Crystal; Space group; Theory; Remark; Magnetic moment [μB per atom]
BaIrPH; P4/nmm; r²SCAN; -; 0.00
KRe3O2N4; Cm; r2SCAN+rVV10; -; 0.00
scandium zirconium chloride (ScZr3Cl4); R-3m, #166; r2SCAN+D4; -; 0.00
Li2TiS3; C2/m; r2SCAN+rVV10; -; 0.00
lithium zirconium sulfide (Li2ZrS3); C2/m, #12; r2SCAN+D3; -; 0.00
TaCoP; Pnma; PBE; -; 0.00
RbZn2P3; Imm2; r²SCAN; -; 0.00
potassium manganese palladium fluoride (K2MnPdF6); Fm-3m, #225; HSE06; -; 0.30
KFe4GeO8; P3, #143; r²SCAN; -; 0.64
platinum rhodium oxide (Pt2RhO4); P42/mmc, #131; r²SCAN; the magnetic order is undecided; 0.00
kesterite-type CNTS; -; PBE; -; 0.00
Na2Zn(SeO4)2·2H2O; P-1, #2; r2SCAN+rVV10; -; 0.00